r2SCAN on HSE06 geometries run on monoclinic HfO2 [P21/c], Ca on Hf's site next to Ta on Hf's site, charge -2, spin 1/2, about C1 symmetry, nucleus: O with 1 Hf at 1.98 Å, 1 Ta at 1.99 Å and 1 Ca at 2.33 Å, 1.99 Å from the atom with the most spin (remark: in a test radical the isotropic part was over 25% off the all-electron value) finished: isotropic hyperfine interaction with the oxygen-17 nucleus = 1.52 MHz, ¹⁷O anisotropic hfi parameter (A∥ − a)/2 = -3.14 MHz